{"compound": "MgBe2H6", "space_group": "C2/c", "method": "r2SCAN meta-GGA", "remark": "the crystal is unstable", "H2 release energy [eV per molecule]": 0.19}